Calculated properties

wurtzite GaN with Cr on 8.33% of the cation sites, stress-free, one quasi-random Ga44Cr4N48 cell
functional: r2SCAN+rVV10
remark: this method missed its lab check; the gap is narrow, which makes responses unsure
high-frequency dielectric constant perpendicular to the c axis: 6.14
out-of-plane optical dielectric constant (parallel to c): 6.51

Ca-Hf co-doped wurtzite Al0.67Sc0.33N with 4.17% Ca and 4.17% Hf on the cation sites, zero stress, one Al28Sc16Hf2Ca2N48 special quasirandom structure (SQS)
functional: DFT-LDA
remark: the same calculation in r2SCAN+rVV10 missed its lab check
high-frequency dielectric constant perpendicular to the c axis: 5.56
out-of-plane optical dielectric constant (parallel to c): 5.88